- HfIrSn (F-43m): r2SCAN E_hull (compound itself excluded from the hull) -32 meV atom⁻¹, total density of states (TDOS) at EF 1.18 per eV per atom
- FeVO3 (Pna21): r2SCAN volume 10.5 Å³/atom
- CrV2O4 (I41md): r2SCAN density ρ 5.31 g/cm^3, E_hull (compound itself excluded from the hull) 75 meV atom⁻¹, cohesive energy per atom 5.85 eV/atom
- LiAgAl2S4 (I-4): r2SCAN+rVV10 density ρ 3.04 g/cm^3, E_hull (compound itself excluded from the hull) 0 meV atom⁻¹, cohesive energy per atom 4.26 eV/atom
- Ho3NiAl3Si2 (P-62m): PBE volume 18.7 Å³/atom
- Dy3Al2 (P42/mnm), spin-restricted: PBE density ρ 6.99 g/cm^3, total density of states (TDOS) at EF 1.03 per eV per atom [measured: Dy3Al2 (phase not stated): density = 7.135 g/cm³ (X-ray density)]
- BaLa2CuO5 (P4/mbm): r2SCAN (remark: the magnetic order is undecided) magnetic moment per atom 0.11 μB per atom [measured: saturation moment per atom = 0.95 μB (La 422-phase, tetragonal P4/mbm, per Cu atom)]
- Na7NbSiSe8 (P21): r2SCAN calculated direct band gap 2.06 eV
- BaMnO3 (Pm-3m): r2SCAN density ρ 6.73 g/cm^3, E_hull (compound itself excluded from the hull) 149 meV atom⁻¹, cohesive energy per atom 5.23 eV/atom [measured: BaMnO3 (β, hexagonal, P63/mmc): density = 6.11 g/cm³ (X-ray density)]
- SiBN2 (P21/c): r2SCAN volume 11.0 Å³/atom
- LaIr3B2 (P6/mmm), compare: mixture: RPBE against the same mixture energy above the competing-phase mixture (RPBE) 39 meV atom⁻¹
- ReMn6Ir6 (I4/mmm): r2SCAN volume 13.9 Å³/atom
- Pt3S2Br2 (Immm): HSE06+D3 magnetic moment per atom 0.00 μB per atom
- HgCd2F6 (I4/mmm): HSE06 volume 13.6 Å³/atom
- strontium metaphosphate (SrP2O6) (C2): r2SCAN formation energy from the elements -2.68 eV/atom [measured: SrP2O6 (phase not stated): formation enthalpy = -587.5 kcal/mol (derived from vapour pressure data, Knudsen effusion)]
- silver iodide (AgI) (P3m1): DD-r2SCANH with spin-orbit coupling DD-r²SCANH direct–fundamental gap difference Eg,dir − Eg 0.00 eV
- BaV2ReO8 (P-3m1): r2SCAN formation energy from the elements -2.53 eV/atom
- La2Pt4Ge3P (P4mm): r2SCAN formation energy from the elements -1.06 eV/atom
- MnCrGeO6 (Pna21): r2SCAN+U formation energy from the elements -1.90 eV/atom
- CrPS (Pmn21): r2SCAN density ρ 3.82 g/cm^3, E_hull (compound itself excluded from the hull) 84 meV atom⁻¹, cohesive energy per atom 3.93 eV/atom
- YZrPt4 (Amm2): r2SCAN formation energy from the elements -1.09 eV/atom
- Cu2NiO4 (Fd-3m): r2SCAN volume 9.9 Å³/atom
- RbMgFeF6 (Ima2): r2SCAN+U calculated bandgap energy 3.83 eV
- K4ScCr2F12 (Fdd2), transition: Néel: r2SCAN+U fit to orders molecular-field Néel point (fit to ordered spin states) 115 K, θCW (fit to energies of magnetic configurations) 60 K, magnon bandwidth from energy mapping 30 meV, magnon velocity vm by energy-mapping analysis 3.1 km s⁻¹